Computed values

transition-state theory on r²SCAN+rVV10 predicts that the reaction O-H* + Mo(MeCp)(CO)2(NO) → O-Mo(CO)2(NO)* + MeCpH (Mo(MeCp)(CO)2(NO) = dicarbonyl(methylcyclopentadienyl)(nitrosyl)molybdenum) at a full inhibitor layer of bis(dimethylamino)dimethylsilane (bound by SiMe2(NMe2)2 + H* → SiC4H12N* + C2H7N; 2.1 per nm²), less one molecule per cell, on OH-terminated amorphous SiO2 (4.1 OH nm⁻²) (at a gas pressure of 10 Pa, in a 1.45 nm² simulation cell) (remark: not checked against measurements; a higher saddle may lie on the way; an unconfirmed saddle; one patch of a glass that a learned potential made; the reference layer relaxed to a lower form; the slab has a lower form; with estimated vibrations) has an Arrhenius activation energy for reaction from the adsorbed state (250 °C) of 1.70 eV, a log10 of the pre-exponential factor for the reaction from the adsorbed state in s⁻¹ at 250 °C of 11.9, a log10 k_fwd (k_fwd in s⁻¹, adsorbed reactant) at 250 °C of -4.5, a decadic logarithm of the reverse reaction rate constant, k in s⁻¹, at 250 °C of 3.7 and a base-10 logarithm of the reactive sticking coefficient, 250 °C of -16.0. transition-state theory on HSE06-D3(BJ)//r²SCAN+rVV10 predicts that the reaction O-H* + LaCp3 → O-La(C5H5)2* + CpH (LaCp3 = tris(cyclopentadienyl)lanthanum) at a full inhibitor layer of butanethiol (bound by BuSH + OH* → C4H9S* + H2O; 3.3 per nm²), less one molecule per cell, on OH-terminated amorphous HfO2 (6.7 OH nm⁻²) (at a gas pressure of 10 Pa, in a 1.19 nm² simulation cell) (remark: not checked against measurements; one patch of a glass that a learned potential made; with estimated vibrations) has an Arrhenius activation energy for reaction from the adsorbed state (250 °C) of 0.89 eV, a log10 k_fwd (k_fwd in s⁻¹, adsorbed reactant) at 250 °C of 4.6, a decadic logarithm of the reverse reaction rate constant, k in s⁻¹, at 250 °C of 9.0, a kB T² d ln k_des/dT for the gaseous product at 250 °C of 0.55 eV, a log10(k_des/s⁻¹) of the gaseous product at 250 °C of 11.1 and a base-10 logarithm of the reactive sticking coefficient, 250 °C of -0.2. transition-state theory on rev-vdW-DF2//r²SCAN+rVV10 predicts that HfI4 adsorbed on a full inhibitor layer of aniline (bound by aniline → C6H6N* + ½ H2; 2.7 per nm²), less one molecule per cell, on bare W(110) surface (surface cell area 1.48 nm²) (remark: not checked against measurements; with estimated vibrations) has an Arrhenius activation energy for molecular desorption (250 °C) of 2.28 eV, a log10 k_des (k_des in s⁻¹) for desorption of the intact molecule at 150 °C of -8.3, a log10 k_des (k_des in s⁻¹) for desorption of the intact molecule at 250 °C of -3.1 and a log10 k_des (k_des in s⁻¹) for desorption of the intact molecule at 350 °C of 0.4. HSE06-D3(BJ)//r²SCAN+rVV10 predicts that the reaction O-H* + MoCl5 → O-MoCl4* + HCl at a full inhibitor layer of 1,2-ethanedithiol (bound by ethanedithiol + OH* → C2H5S2* + H2O; 2.7 per nm²) on OH-terminated amorphous Al2O3 (7.2 OH nm⁻²) (surface cell area 1.11 nm²) (remark: not checked against measurements; one patch of a glass that a learned potential made; the slab has a lower form) has a ΔEr for forming the adsorbed products from the non-interacting reactants of 0.04 eV. transition-state theory on rev-vdW-DF2//r²SCAN+rVV10 predicts that the reaction [C11H26NSi]* + HfCp(NMe2)3 → NMe2* + [C11H26NSi]Hf(C5H5)(NMe2)2* (HfCp(NMe2)3 = (cyclopentadienyl)tris(dimethylamido)hafnium) at a full inhibitor layer of (dimethylamino)dimethyl(octyl)silane (bound by SiMe2(nOct)(NMe2) → SiC12H28N* + ½ H2; 1.9 per nm²), less one molecule per cell, on bare Ru(0001) surface (at a gas pressure of 10 Pa, in a 1.57 nm² simulation cell) (remark: not checked against measurements; from a constrained structure, not a true saddle; the reference layer relaxed to a lower form; with estimated vibrations) has a log10 k_fwd (k_fwd in s⁻¹, adsorbed reactant) at 250 °C of -22.4. transition-state theory on optB88-vdW//r²SCAN+rVV10 gives the reaction O-H* + MoCl5 → O-MoCl4* + HCl on Si0.5Ge0.5(100):OH,H with OH on Si and H on Ge in each dimer, alternating sides along the row (at a gas pressure of 10 Pa, in a 1.22 nm² simulation cell) (remark: not checked against measurements; one random arrangement of the alloy) a kB T² d ln k_des/dT for the gaseous product at 250 °C of 0.29 eV and a log10(k_des/s⁻¹) of the gaseous product at 250 °C of 12.7. r²SCAN+rVV10 gives the reaction EtI → C2H4I* + H* (by C-H scission, with the H going to the surface's N; EtI = iodoethane) on TiN (100), bare (surface cell area 1.16 nm²) a q_Bader of the reacting Ti atom at the transition state of 1.85 e, a q_Bader of the reacting N atom at the transition state of -1.74 e, a q_Bader of the reacting C atom at the transition state of -0.43 e and a q_Bader of the reacting H atom at the transition state of 0.36 e. transition-state theory on r²SCAN+rVV10 predicts that the reaction Ru(chd)(CO)3 → Ru(CO)3* + chd* (Ru(chd)(CO)3 = tricarbonyl(1,3-cyclohexadiene)ruthenium) at a full inhibitor layer of pyridine (bound by pyridine → C5H4N* + ½ H2; 4.7 per nm²), less one molecule per cell, on bare Cu(111) (1.48 nm² cell, gas at 10 Pa) (remark: not checked against measurements; from a constrained structure, not a true saddle; the inhibitors move aside, over an unknown barrier; with estimated vibrations) has an Arrhenius activation energy for reaction from the adsorbed state (250 °C) of 2.45 eV, a log10 of the pre-exponential factor for the reaction from the adsorbed state in s⁻¹ at 250 °C of 14.1, a log10 k_fwd (k_fwd in s⁻¹, adsorbed reactant) at 250 °C of -9.5, a decadic logarithm of the reverse reaction rate constant, k in s⁻¹, at 250 °C of -10.8 and a base-10 logarithm of the reactive sticking coefficient, 250 °C of -22.2.